DFT results

r²SCAN with spin–orbit coupling gives electrons in Ti(AsO4)F (C2/c) a largest ratio of power factor to scattering time at room temperature of 12 ×10¹⁰ W/(m K² s), a largest ratio of power factor to scattering time at 600 K of 15 ×10¹⁰ W/(m K² s) and a largest ratio of power factor to scattering time at 900 K of 16 ×10¹⁰ W/(m K² s).